tetragonal WRu4Al3 in P4/mmm
functional: HSE
calculated band gap: 0.00 eV

monoclinic La3NOSe2 in C2/m
functional: GGA-PBEsol
hole mass (harmonic mean over directions): 1.349 m_e
highest zone-centre vibration of the computed cell: 529.0 cm⁻¹